Compound  Case  Theory  Remark  Result
amorphous HfO2 with 6.7 OH per nm²  reaction O-H* + Hf(NMe2)4 → O-Hf(NMe2)3* + HNMe2 (Hf(NMe2)4 = tetrakis(dimethylamido)hafnium) at a full inhibitor layer of pyrrole (bound by pyrrole + OH* → C4H4N* + H2O; 3.3 per nm²), less one molecule per cell,, 1.19 nm² cell  r²SCAN+rVV10  not checked against measurements; one patch of a glass that a learned potential made; the top may be a constrained point on the way into the layer  apparent activation energy relative to the separated reactants -0.99 eV; surface reaction barrier starting from the adsorbed state 0.21 eV; ΔE‡ shift of the TS level by the inhibitor (inhibited − uninhibited, best site on each) 1.07 eV
(110)-oriented W with a (2×1) superstructure of O in threefold hollows (one O per two surface W atoms)  reaction [C2H6N]* + Ru(EtCp)2 → EtCp* + [C2H6N]Ru(EtCp) (Ru(EtCp)2 = bis(ethylcyclopentadienyl)ruthenium) at a full inhibitor layer of (dimethylamino)trimethylsilane (bound by SiMe3(NMe2) → SiC3H9* + C2H6N*; 1.2 per nm²), 1.70 nm² cell  r²SCAN+rVV10  not checked against measurements; an inhibitor lifts off the surface, over an unknown barrier; from a constrained structure, not a true saddle  apparent activation energy relative to the separated reactants 2.94 eV; surface reaction barrier starting from the adsorbed state 4.03 eV